Calculations on Cd$_{6}$SrRa$_{2}$As$_{6}$ (P$\bar{3}$1m, no. 162) with HSE06 yield a volume per atom of 28 A^3/atom.